crystal	symmetry	case	functional	remark	result
ordered Mg3Pd4Sb0.5As0.5	P2/m, monoclinic	-	PET-OMAD-S (machine-learned potential)	-	G_VRH 27.53 GPa; E_VRH 76.17 GPa; highest phonon frequency at q = 0 for the cell used in the calculation 295.7 cm-1; E_mix (ref. Mg3Pd4Sb and Mg3Pd4As, both R-3m) 0.569 meV atom⁻¹; polycrystalline Poisson's ratio ν (Hill average) 0.383; polycrystalline longitudinal sound velocity 4.306 km s⁻¹
Hf3Ti2Sb3	P6_3/mcm, hexagonal	Nb incorporated on the Ti sublattice, 12.5% Nb	rMS-RPBEl	-	density of electronic states g(E) within roughly 0.4 eV on either side of the Fermi level 0.796 states/eV per atom
Sr2AgGa(1 1 0)	P4/mmm, tetragonal	8.1 Å film	v2-sregTM	doubtful	density of electronic states g(E) within roughly 0.2 eV on either side of the Fermi level 0.964 states/eV per atom
TaSi4C5	P3m1, trigonal	-	optB88-vdW	-	density of electronic states g(E) within roughly 0.4 eV on either side of the Fermi level 0.202 states/eV per atom
RuCoGa2(1 1 0)	Fm-3m, cubic	4.1 Å film	LDA	-	WF 4.99 eV
Rb2PBr5	-	(100) film, about 12 Å thick (on the ordered crystal's own axes)	LDA	-	VBM depth below vacuum 5.69 eV
cubic SrTiO3	Pm-3m	Au substituting for Ti, 25% Au	r2SCAN	doubtful: the cell's symmetry or starting geometry may have kept it from a lower structure	mean distance between the dopant and its 6 nearest neighbours 2.037 Å
Ca4Sb2S	I-42d, tetragonal	neutral Ca-site vacancy, 28-atom cell	r2SCAN	-	average outward displacement of the defect's nearest neighbors -0.076 Å; largest host-atom relaxation distance 0.810 Å
CaNiO3(11-20)	R-3c, rhombohedral	10.6 Å film	LDA	-	density of electronic states g(E) within roughly 0.2 eV on either side of the Fermi level 0.677 states/eV per atom
ordered Li2BeSn0.25Ge0.75	P-43m, cubic	-	HSE06	-	D_calc 3.475 g/cm³; ⟨d_NN⟩ 2.516 Å; unit-cell parameter a 5.892 Å; avg. distance from Sn to its 8 NNs 2.616 Å; avg. distance from Ge to its 8 NNs 2.531 Å
Na2HgSnSe4(1 0 0)	I-4, tetragonal	16.8 Å film	PBEsol	-	surface energy σ 0.20 J/m^2
NbVO5	Pnma, orthorhombic	S incorporated on the O sublattice (site 4 of 4), 1 in 20	HSE06	-	energy of substitution 2.96 eV
orthorhombic lanthanum orthotantalate	-	-	SCAN+rVV10	-	calculated widest band gap in the vicinity of the Fermi level 3.929 eV; calculated HOMO-LUMO gap 3.929 eV
Fe7Rh	R-3m, rhombohedral	-	PBEsol	-	density of electronic states g(E) within roughly 0.4 eV on either side of the Fermi level 0.924 states/eV per atom; spin polarization around the Fermi energy 12.95 %; highest spin magnetic moment among all atomic sites 2.480 μB
Hf4IrZn3	Pmmm	neutral Hf vacancy (next to 8 Zn), 32-atom cell, from the pure elements	r2SCAN	-	defect formation enthalpy ΔH_f 1.30 eV
PbTi2O5	Pmmn	(100) surface, 3.7 Å film	PBEsol	-	surface energy σ 0.58 J/m^2
PdPtAg2O4	P2/m, monoclinic	-	r2SCAN	-	D_calc 9.001 g/cm³; ⟨d_NN⟩ 2.051 Å; unit-cell parameter a 6.194 Å; lattice constant b 3.063 Å; c-axis lattice parameter 6.386 Å; conventional unit-cell parameter β 117.7 degrees
ordered Ba0.5Sr1.5Zn(1 1 0)	P4mm, tetragonal	8.3 Å film	HISS	-	WF 2.70 eV
Ta5Pd(1 1 0)	P4/mmm, tetragonal	9.3 Å film	HSE06	-	WF 4.68 eV
Fe4CoNi3Pt4	Imm2, orthorhombic	-	PBEsol	-	net spin moment 1.41 μB per atom
SrAuSi	P3m1, trigonal	-	HSE03	-	density of electronic states g(E) within roughly 0.4 eV on either side of the Fermi level 0.473 states/eV per atom
FeCoNi2	P-3m1	(11-20) surface, 6.2 Å film	optB88-vdW	-	WF 4.24 eV
ordered Cd0.8Hg0.2S0.8Se0.2(11-20)	R3m, rhombohedral	4.2 Å film	N12	-	calculated E_g 2.03 eV
Tl2ZrBr6	R-3	In substituting for Tl, 1 in 8	HSE06	-	calculated widest band gap in the vicinity of the Fermi level 3.148 eV; calculated HOMO-LUMO gap 3.148 eV